Calculated properties

With DFT (r2SCAN), we obtain for Al4Mo3Si2 (space group No. 5) a calculated band gap of 0.00 eV. Calculations on In4GeSb2Te (space group No. 121) with GW (G0W0@HSE06) yield a calculated band gap of 0.42 eV.